First-principles data

[rev-vdW-DF2] gaseous CuC8H17N2O, the monomer of Cu2(C8H17N2O)2 (C8H17N2O has SMILES COC(=NC(C)C)[N-]C(C)C), from the crystal with space group P-1, 4 formula units per primitive cell: permanent dipole moment = 1.17 D
[scalar-relativistic r²SCAN] an isolated pair of neutral Br and Xe atoms, lowest electronic state found, positive if the Xe end is positive: dipole moment with the atoms 1.3 Å apart = 0.41 D, dipole moment with the atoms 1.4 Å apart = 0.55 D, dipole moment with the atoms 1.5 Å apart = 0.77 D, dipole moment with the atoms 1.6 Å apart = 1.00 D, dipole moment with the atoms 1.8 Å apart = -0.03 D, dipole moment with the atoms 2 Å apart = 0.77 D
[PBE0-D3(BJ)] gaseous CH3NH2: total dipole moment = 1.29 D, highest occupied molecular orbital energy = -6.86 eV, calculated HOMO-LUMO gap = 6.68 eV, zero-point correction = 168.6 kJ mol⁻¹, S°(298 K) = 241 J/(mol K)
[scalar-relativistic r²SCAN] Mg–V pair (neutral atoms, isolated), lowest electronic state found, positive if the V end is positive: dipole moment with the atoms 0.15 Å apart = -0.98 D, dipole moment with the atoms 0.2 Å apart = -0.41 D, dipole moment with the atoms 0.25 Å apart = -0.06 D, dipole moment with the atoms 0.3 Å apart = -0.09 D, dipole moment with the atoms 0.35 Å apart = 3.36 D, dipole moment with the atoms 0.4 Å apart = 3.84 D
[rev-vdW-DF2] gaseous ZnC10H23NO, the monomer of Zn2(C8H18NO)2(Et)2 (C8H18NO has SMILES CC(CC(C)(C)[O-])N(C)C), from the crystal with space group P-1, 1 formula unit per primitive cell: permanent dipole moment = 4.27 D, lowest vibrational frequency in the harmonic approximation = 21 1/cm
[scalar-relativistic r²SCAN] Cu–Tc pair (neutral atoms, isolated), lowest electronic state found, positive if the Tc end is positive: dipole moment with the atoms 2.2 Å apart = 1.21 D
[PBE0-D3(BJ)] gaseous GeMe3(acac), acac: acetylacetonato: dipole moment μ = 1.61 D, highest occupied molecular orbital (HOMO) energy = -6.65 eV, calculated HOMO–LUMO gap = 5.70 eV, ZPE correction to the electronic energy = 584.7 kJ mol⁻¹, S°(298 K) = 532 J/(mol K), calculated harmonic wavenumber of the strongest IR absorption band = 1611 1/cm
[ωB97X-D3(BJ)] gaseous MoO(SiH3)(OH)Br2: total dipole moment = 1.37 D
[PBE0-D3(BJ)] gaseous Ru(acac)2(CO)2, acac: acetylacetonate: total dipole moment = 3.40 D, highest occupied molecular orbital energy = -6.37 eV, calculated HOMO-LUMO gap = 5.15 eV, zero-point correction = 643.9 kJ mol⁻¹, S°(298 K) = 626 J/(mol K)
[ωB97M-V without VV10//ωB97X-D3(BJ)] gaseous ReBr3, name: rhenium tribromide: permanent dipole moment = 0.74 D
[PBE0-D3(BJ)] gaseous Pb(NEtMe)4: dipole moment μ = 1.00 D, highest occupied molecular orbital (HOMO) energy = -5.68 eV, calculated HOMO–LUMO gap = 4.28 eV, ZPE correction to the electronic energy = 1152.8 kJ mol⁻¹, S°(298 K) = 714 J/(mol K), calculated harmonic wavenumber of the strongest IR absorption band = 2952 1/cm
[scalar-relativistic r²SCAN] Ni–Re pair (neutral atoms, isolated), lowest electronic state found, positive if the Re end is positive: dipole moment with the atoms 0.8 Å apart = 1.84 D, dipole moment with the atoms 0.9 Å apart = 1.76 D, dipole moment with the atoms 1 Å apart = 1.64 D, dipole moment with the atoms 1.1 Å apart = 1.57 D, dipole moment with the atoms 1.2 Å apart = 1.49 D, dipole moment with the atoms 1.3 Å apart = 1.32 D
[ωB97M-V without VV10//ωB97X-D3(BJ)] gaseous MgMe(OH), name: hydroxo(methyl)magnesium: permanent dipole moment = 0.10 D
[ωB97M-V without VV10//ωB97X-D3(BJ)] gaseous toluene: permanent dipole moment = 0.39 D, electronic contribution to the mean static polarizability = 12.4 Å^3
[scalar-relativistic r²SCAN] an isolated pair of neutral Na and Cu atoms, lowest electronic state found, positive if the Cu end is positive: dipole moment with the atoms 1.6 Å apart = -4.00 D, dipole moment with the atoms 1.8 Å apart = -4.29 D, dipole moment with the atoms 2 Å apart = -4.62 D, dipole moment with the atoms 2.2 Å apart = -4.99 D
[PBE0-D3(BJ)] gaseous ZnEt2(NH2Me): dipole moment μ = 3.30 D, highest occupied molecular orbital (HOMO) energy = -5.93 eV, calculated HOMO–LUMO gap = 5.46 eV, ZPE correction to the electronic energy = 512.2 kJ mol⁻¹, S°(298 K) = 455 J/(mol K), calculated harmonic wavenumber of the strongest IR absorption band = 3008 1/cm
[ωB97X-D3(BJ)] gaseous RhH(CH2CHCH2)I(CO)2: total dipole moment = 5.36 D
[ωB97M-V without VV10//ωB97X-D3(BJ)] gaseous Ru(allyl)I(CO)3, name: (allyl)tricarbonyliodoruthenium: permanent dipole moment = 4.45 D
[ωB97M-V without VV10//ωB97X-D3(BJ)] gaseous Hf(OMe)3, name: trimethoxohafnium: permanent dipole moment = 0.01 D
[scalar-relativistic r²SCAN] Mo–Au pair (neutral atoms, isolated), lowest electronic state found, positive if the Au end is positive: dipole moment with the atoms 2.4 Å apart = -2.36 D
[PBE0-D3(BJ)] gaseous RhI3: total dipole moment = 1.09 D, highest occupied molecular orbital energy = -7.19 eV, calculated HOMO-LUMO gap = 2.91 eV, zero-point correction = 5.4 kJ mol⁻¹, S°(298 K) = 381 J/(mol K)
[scalar-relativistic r²SCAN] Al–Pd pair (neutral atoms, isolated), lowest electronic state found, positive if the Pd end is positive: dipole moment with the atoms 1.8 Å apart = -0.30 D, dipole moment with the atoms 2 Å apart = -0.20 D
[ωB97M-V without VV10//ωB97X-D3(BJ)] gaseous Sn(OMe)2, name: dimethoxotin: permanent dipole moment = 1.83 D
[PBE0-D3(BJ)] gaseous SbMe2(nPr): dipole moment μ = 0.71 D, highest occupied molecular orbital (HOMO) energy = -6.34 eV, calculated HOMO–LUMO gap = 6.16 eV, ZPE correction to the electronic energy = 435.4 kJ mol⁻¹, S°(298 K) = 426 J/(mol K), calculated harmonic wavenumber of the strongest IR absorption band = 3115 1/cm
[ωB97X-D3(BJ)] gaseous Hf(CH3)Cp2(OH): total dipole moment = 2.01 D
[ωB97M-V without VV10//ωB97X-D3(BJ)] gaseous GeH2Et, name: ethyldihydridogermanium: permanent dipole moment = 0.98 D
[PBE0-D3(BJ)] gaseous InMe2Et: dipole moment μ = 0.18 D, highest occupied molecular orbital (HOMO) energy = -6.61 eV, calculated HOMO–LUMO gap = 5.73 eV, ZPE correction to the electronic energy = 352.5 kJ mol⁻¹, S°(298 K) = 428 J/(mol K), calculated harmonic wavenumber of the strongest IR absorption band = 732 1/cm
[rev-vdW-DF2] gaseous Cu(C10H19N2)2 (C10H19N2 has SMILES C[N-]C(C)=CC(C)=NCC(C)C), from the crystal with space group C2/c, 2 formula units per primitive cell: permanent dipole moment = 0.46 D, average copper–nitrogen bond length = 1.961 Å
[ωB97X-D3(BJ)] gaseous Hf(OSiH2OSiH2OSiH2Cl)Cp2Cl: total dipole moment = 4.09 D
[ωB97M-V without VV10//ωB97X-D3(BJ)] gaseous BH(AsH3), name: (arsine)hydridoboron (remark: a ground state's spin is unsure; a species has a lower, rearranged form): permanent dipole moment = 3.35 D
[PBE0-D3(BJ)] gaseous WOCl4(AsH3): dipole moment μ = 3.32 D, highest occupied molecular orbital (HOMO) energy = -8.45 eV, calculated HOMO–LUMO gap = 3.85 eV, ZPE correction to the electronic energy = 86.0 kJ mol⁻¹, S°(298 K) = 460 J/(mol K), calculated harmonic wavenumber of the strongest IR absorption band = 370 1/cm
[scalar-relativistic r²SCAN] Ne–K pair (neutral atoms, isolated), lowest electronic state found, positive if the K end is positive: dipole moment with the atoms 0.9 Å apart = 1.52 D, dipole moment with the atoms 1 Å apart = 0.80 D, dipole moment with the atoms 1.1 Å apart = 0.29 D, dipole moment with the atoms 1.2 Å apart = 0.08 D, dipole moment with the atoms 1.3 Å apart = -0.09 D, dipole moment with the atoms 1.4 Å apart = -0.28 D